Calculated properties

Ge3Si3N8 (Pm) (-1% biaxial strain in the (001) plane) was studied in DFT-PBE, where its strain energy per atom equals 3.227 meV/atom and its mean in-plane normal stress in the tension-positive convention equals -4.020 GPa.
Within WC, orthorhombic AsCoRh (Pnma, No. 62) (+3.6% uniaxial deformation along [010]) (remark: doubtful: it includes the strain energy of another functional's geometry) is found to have a strain energy per atom of 15.00 meV/atom.
SnGeSi6 (R3m) (+3.6% biaxial strain in the (0001) plane, other dimensions held) was studied in GFN1-xTB (tight binding), where its strain energy per atom equals 32.15 meV/atom and its mean in-plane normal stress in the tension-positive convention equals 5.520 GPa.
tetragonal BaO6PbSn2 (P4/mmm, No. 123) (-1% uniaxial deformation along [100]) was studied in DFT-PBEsol, where its strain energy per atom equals 1.139 meV/atom and its uniaxial normal stress (compression negative) equals -2.472 GPa.
orthorhombic Ca2O6SSe (Pmn21, No. 31) ((001) in-plane biaxial strain of +3.6%) was studied in PET-OMat-S+D3(BJ) (machine-learned potential), where its strain energy per atom equals 6.712 meV/atom and its mean in-plane normal stress in the tension-positive convention equals 2.112 GPa.
rhombohedral Al2CoCu (R3m, No. 160) ((10-10) in-plane biaxial strain of +3%) was studied in MACE-MPA-0 (machine-learned potential), where its strain energy per atom equals 12.05 meV/atom and its mean in-plane normal stress in the tension-positive convention equals 4.518 GPa.
Within PET-OMat-S+D3(BJ) (machine-learned potential), In2GaAs3 (P3m1) (+4.5% biaxial strain in the (0001) plane, other dimensions held) is found to have a strain energy per atom of 40.95 meV/atom and a mean in-plane normal stress in the tension-positive convention of 4.907 GPa.
Within PET-MAD-S 1.6 (machine-learned potential), Sn4SiGe3 (P3m1) (+3% biaxial strain in the (0001) plane, other dimensions held) is found to have a strain energy per atom of 18.40 meV/atom and a mean in-plane normal stress in the tension-positive convention of 3.251 GPa.
Within PET-OMat-S (machine-learned potential), orthorhombic CHf3N3V (Amm2, No. 38) (+3% [010]/[001] shear strain) is found to have a strain energy per atom of 4.395 meV/atom and a tangential stress of 4.171 GPa.
tetragonal F8Mn3Zn (P-42m, No. 111) (+2.4% strain along the [001] axis, no transverse cell relaxation) was studied in SevenNet-0 (machine-learned potential), where its strain energy per atom equals 2.597 meV/atom and its uniaxial normal stress (compression negative) equals 2.518 GPa.
Within SevenNet-l3i5 (machine-learned potential), tetragonal Ba2Cu3O8Y (P4/mmm, No. 123) ((001) in-plane biaxial strain of -3%) is found to have a strain energy per atom of 20.86 meV/atom and a mean in-plane normal stress in the tension-positive convention of -9.014 GPa.
trigonal Cd5HgS3Te3 (P3m1, No. 156) ((11-20) in-plane biaxial strain of +2%) was studied in MACE-MPA-0 (machine-learned potential), where its strain energy per atom equals 4.633 meV/atom and its mean in-plane normal stress in the tension-positive convention equals 1.170 GPa.
Within DFT (LDA), rutile TiO2 (P42/mnm) (+3.6% biaxial strain in the (001) plane) is found to have a strain energy per atom of 29.88 meV/atom and a mean in-plane normal stress in the tension-positive convention of 12.48 GPa.
Within GFN1-xTB (tight binding), cubic ScSi4Sn3 (Pm-3m, No. 221) ((001) in-plane biaxial strain of +1.5%) is found to have a strain energy per atom of 7.560 meV/atom and a mean in-plane normal stress in the tension-positive convention of 4.139 GPa.
Within DFT-PBEsol, LaScTa2O8 (Cm) (-0.75% uniaxial strain along [001]) is found to have a strain energy per atom of 0.374 meV/atom and a uniaxial normal stress (compression negative) of -1.027 GPa.
Within MACE-MPA-0 (machine-learned potential), Sn2ZrTiO6 (Pmm2) (+3% uniaxial strain along [010]) is found to have a strain energy per atom of 2.851 meV/atom and a uniaxial normal stress (compression negative) of 2.034 GPa.